First-principles data

We ran DD-r2SCAN on the O_F defect in cubic calcium difluoride (spin state with total moment 1 μB for defect charge 0 and 0 μB for defect charge -1) (remark: from an extrapolated curve; such values missed their lab check) and found that its reorganization energy in charge state 0, from the optimized geometry of charge state -1 is 2.01 eV and its Huang–Rhys factor on the q = 0 potential energy surface, starting from the q = -1 structure is 50. We ran r2SCAN meta-GGA on diffusion of the pair of substitutional Ti and a vacancy on Si sites in bulk MnP-type NiSi (remark: not checked against measurements) and found that its barrier to migration is 1.16 eV. When the reaction O-Ti(C5Me5)(OMe)2* + H2O → O-Ti(C5Me5)(OH)(OMe)* + MeOH (co-reactant's ligand exchange; following O-H* + Ti(C5Me5)(OMe)3 → O-Ti(C5Me5)(OMe)2* + MeOH; the grafted Ti is bonded to one O of the surface) on anatase TiO2(001) with a terminal hydroxyl coverage of 4.7 OH/nm² (periodic surface cell, 1.28 nm²) is calculated with r2SCAN+rVV10, the ΔE_ZPE of the intrinsic activation barrier (adsorbed state → TS) is 0.01 eV, the ΔE_ZPE of the TS with respect to the separated reactants is 0.12 eV, the ZPE(adsorbed state before reaction) − ZPE(separated reactants) is 0.11 eV and the zero-point correction to ΔE_rxn, from the separated reactants to the separated products is 0.06 eV. We ran r2SCAN+rVV10 on a gain peak (mostly the symmetric C-H stretch of CH3 bonded to Si) in the infrared difference spectrum (after less before, reacting groups only, field normal to the surface, 20 cm-1 line width) of the step O-H* + SiMe3(NMe2) → O-SiMe3* + HNMe2 on (0001) surface of β-Si3N4 bearing 6.0 OH and 6.0 NH per square nanometer (supercell cross-section 1.5 nm²) (remark: such values missed their lab check in r2SCAN+rVV10; the product may have lower forms) and found that its harmonic vibrational frequency is 3007 cm^-1. We ran HSE06 hybrid DFT on an As vacancy near the interface of HfO2 on Ga-terminated GaAs(001) (1.8 Å into the GaAs from interface 1, the upper cation-terminated (001) face of GaAs against HfO2, at a site bonded to 4 Ga) (remark: one site in one model) and found that its net spin magnetic moment in charge state +3 is 0.00 Bohr magnetons and its shortest Ga-Ga distance across the vacancy in charge state +3 is 4.72 Å. When AlP [F-43m] (in shear on (111) along [1-10], other stresses relaxed) is calculated with r2SCAN meta-GGA, the lowest phonon frequency on a small supercell's q-grid at shear strain γ = 31.5% (zone-center acoustic modes omitted, negative for an unstable mode) is 3.07 THz. When the reaction Si2H6* → 2 SiH3* on Ni-terminated δ-Ni2Si(100) (axes b < a < c) precovered with 5.7 Cl per nm² (cell cross-section 1.05 nm^2) is calculated with r2SCAN+rVV10//rev-vdW-DF2 (remark: the same calculation in rev-vdW-DF2 missed its lab check on clean surfaces' barriers; a lower path, on which other bonds change too, may exist; the clean surface was searched harder than the layer), the ΔΔE_TS (covered − clean, each vs. gas phase) is 1.57 eV. When the O_N–Ge_Al pair in wurtzite aluminium nitride (charge -2, atom: Ge with 3 N at 2.11 to 2.52 Å and 2 Al at 2.70 Å, part of the defect) is calculated with PBEsol ΔSCF on r2SCAN geometries (remark: such values missed their lab check), the Ge 2p XPS chemical shift vs. Ge on the Al site (q = +1) is -4.35 eV.